{"formula": "Sr4Ca2PbSnO2", "sg": "P4/mmm", "xc": "DFT-r2SCAN", "formation energy [eV per atom]": -1.7}
{"formula": "In2MoO5 (indium molybdenum oxide)", "sg": "I-4", "xc": "r2SCAN+U", "formation energy [eV per atom]": -1.9}
{"formula": "Ni3Fe8TeO18", "sg": "Pc", "xc": "r2SCAN+U", "formation energy [eV per atom]": -1.5}
{"formula": "intermetallic CoPb", "sg": "P63/mmc", "xc": "DFT-r2SCAN", "formation energy [eV per atom]": 0.4}
{"formula": "GaF", "sg": "P4/nmm", "xc": "r2SCAN+U", "formation energy [eV per atom]": -1.6}
{"formula": "SrMnGa2O6 (strontium manganese gallium oxide)", "sg": "C2/c", "xc": "r2SCAN+U", "formation energy [eV per atom]": -2.3}
{"formula": "AgFeS2", "sg": "I-42d", "xc": "DFT-r2SCAN", "formation energy [eV per atom]": -0.4}
{"formula": "Ag4ZnS3 (silver zinc sulfide)", "sg": "Cc", "xc": "r2SCAN+rVV10", "formation energy [eV per atom]": -0.3}
{"formula": "CaAgVO4 (calcium silver vanadium oxide)", "sg": "Cmcm", "case": "no spin", "xc": "r2SCAN+U", "formation energy [eV per atom]": -2.3}
{"formula": "intermetallic CoNi7", "sg": "Fm-3m", "xc": "DFT-r2SCAN", "formation energy [eV per atom]": 0.0}
{"formula": "Hg4SiO4", "sg": "P-1", "xc": "r2SCAN+rVV10", "formation energy [eV per atom]": -1.2}
{"formula": "ScNbVMn3", "sg": "P63mc", "xc": "DFT-r2SCAN", "formation energy [eV per atom]": -0.1}
{"formula": "Mn2Ga6P (manganese gallium phosphide)", "sg": "P2221", "xc": "DFT-r2SCAN", "formation energy [eV per atom]": -0.2}
{"formula": "SiTeO5", "sg": "P21/c", "xc": "r2SCAN+rVV10", "formation energy [eV per atom]": -1.7}
{"formula": "VS (vanadium sulfide)", "sg": "P63/mmc", "xc": "DFT-r2SCAN", "formation energy [eV per atom]": -1.3, "measured": "formation enthalpy -188 kJ/mol (B8, 298 K)"}
{"formula": "intermetallic NaTiHg", "sg": "Pbcm", "xc": "DFT-r2SCAN", "formation energy [eV per atom]": -0.1}
{"formula": "intermetallic YMo2Mn", "sg": "I4/mmm", "xc": "DFT-r2SCAN", "formation energy [eV per atom]": 0.2}
{"formula": "Ca3N2 (calcium nitride)", "sg": "R-3c", "xc": "DFT-r2SCAN", "formation energy [eV per atom]": -0.9, "measured": "Ca3N2 (hexagonal): formation enthalpy -432 kJ/mol"}
{"formula": "CaZnUO5 (calcium zinc uranium oxide)", "sg": "P-1", "xc": "DFT-r2SCAN", "formation energy [eV per atom]": -2.9}
{"formula": "InGa3Sb4", "sg": "P-421m", "xc": "r2SCAN+rVV10", "formation energy [eV per atom]": -0.2}
{"formula": "V4CrRh", "sg": "P-4m2", "xc": "DFT-r2SCAN", "formation energy [eV per atom]": -0.2}
{"formula": "intermetallic Mg5Au4Al11", "sg": "C2/m", "xc": "DFT-r2SCAN", "formation energy [eV per atom]": -0.3}
{"formula": "LaNbO3 (lanthanum niobium oxide)", "sg": "P4/mbm", "xc": "DFT-r2SCAN", "formation energy [eV per atom]": -3.0}
{"formula": "Co2V2O7", "sg": "C2/c", "xc": "r2SCAN+U", "formation energy [eV per atom]": -2.0}
{"formula": "Gd2Ni2O5", "sg": "P21/m", "xc": "r2SCAN+U", "formation energy [eV per atom]": -2.6}
{"formula": "Cu3AlO6 (copper aluminum oxide)", "sg": "R3", "xc": "DFT-r2SCAN", "formation energy [eV per atom]": -1.2}
{"formula": "Ta2Co3Ge (tantalum cobalt germanide)", "sg": "P63/mmc", "xc": "DFT-r2SCAN", "formation energy [eV per atom]": -0.2}
{"formula": "Co7Si", "sg": "Im-3m", "xc": "DFT-r2SCAN", "formation energy [eV per atom]": -0.1}
{"formula": "SnSi5 (tin silicide)", "sg": "P2/m", "xc": "DFT-r2SCAN", "formation energy [eV per atom]": 0.0}
{"formula": "CoZnPF", "sg": "P21/c", "xc": "r2SCAN+rVV10", "formation energy [eV per atom]": -1.2}
{"formula": "Nb2Ni3P4 (niobium nickel phosphide)", "sg": "C2/m", "xc": "r2SCAN+rVV10", "formation energy [eV per atom]": -0.8}
{"formula": "CaSc2Si2 (calcium scandium silicide)", "sg": "I4/mmm", "xc": "DFT-r2SCAN", "formation energy [eV per atom]": -0.5}